Computed values

compound	symmetry	system	functional	remark	result
NiSn	C2/m	-	DFT (r2SCAN)	-	density of electronic states g(E) within roughly 0.2 eV on either side of the Fermi level 0.329 states/eV per atom; VRH shear modulus G 61.76 GPa; polycrystalline Young's modulus (Hill) 159.8 GPa; ν (Hill average) 0.294; polycrystalline longitudinal elastic wave velocity vl 4.847 km s⁻¹; transverse acoustic velocity vT in polycrystalline form 2.620 km s⁻¹
Na2Li2MoO4	C2/m	-	DFT (r2SCAN)	-	average volume per atom 11.4 Å³ per atom
BaMn2Ge2	I4/mmm	+2% biaxial strain in the (001) plane, other dimensions held	DFT (PBEsol)	-	strain energy 7.560 meV/atom; avg. in-plane stress (+ = tension) 3.006 GPa
Co4PtPd2Ni3	P4mm	-	DFT (PBEsol)	-	average volume per atom 11.9 Å³ per atom
MgPt2	Fd-3m	-	hybrid DFT (HSE06)	-	density of electronic states g(E) within roughly 0.2 eV on either side of the Fermi level 0.426 states/eV per atom
Y2IrZn	P4/mmm	-	DFT (PBEsol)	-	lowest q = 0 optical phonon frequency ν_opt (minus sign if imaginary) 99.16 1/cm
NbWMoTe6	P3m1	-	r²SCAN+SOC	doubtful: it includes the strain energy of another functional's geometry	ΔEf -0.28 eV/atom
In3GaSe3S	Cm	(100) biaxial strain, ε = +2%	HSE06+D3	-	length of lattice vector a 16.79 Å; b lattice parameter 3.992 Å; c 6.931 Å; mass density 4.927 g/cm^3; mean distance to the closest neighbouring atom 2.546 Å; minimum first-shell coordination distance d_min of Se 2.478 Å
Ca4Pt4AlCd	Pmmm	-	PET-OMat-S (machine-learned potential)	-	average volume per atom 22.3 Å³ per atom
Ba4CoAu	C2/m	-	DFT (r2SCAN)	-	mass density 4.903 g/cm^3; mean distance to the closest neighbouring atom 3.043 Å; length of lattice vector a 16.77 Å; b lattice parameter 4.547 Å; c 8.015 Å; angle β between the conventional lattice vectors a and c 116.8 °
Ta8Ru3Cu	P4/mmm	-	DFT (r2SCAN)	-	ΔEf -0.21 eV/atom
LaPdSi2	Cmcm	(001) biaxial strain, ε = +2.25%	DFT (PBEsol)	-	average volume per atom 19.6 Å³ per atom
Sn5Pb4Si3	P3m1	-	PET-OMat-S (machine-learned potential)	-	VRH shear modulus G 15.92 GPa; polycrystalline Young's modulus (Hill) 41.72 GPa; C11 59.86 GPa; C12 27.88 GPa; C13 20.92 GPa; C33 71.33 GPa
TaW2Sn	Ama2	-	hybrid DFT (HSE06)	doubtful: it includes the strain energy of another functional's geometry	ΔEf 0.14 eV/atom
Ti3HfO	Pm-3m	-	hybrid DFT (HSE06)	-	K0 154 GPa
CrPd2O6	C2/m	in the ferromagnetic phase	LDA+U	-	magnetization M 0.23 Bohr magnetons per atom